First-principles data

1. β-silicon carbide, Be replacing C, charge q = 0, 2S = 2, n_def = 1×10²⁰ cm⁻³: r2SCAN + T-matrix and Boltzmann transport (remark: this method missed its lab check; leaves out scattering by the defect's spin or reorientation; may not be converged in the phonon mesh) lattice thermal conductivity at 200 K 231 W/(m K), lattice thermal conductivity at 400 K 143 W/(m K), lattice thermal conductivity at 600 K 107 W/(m K)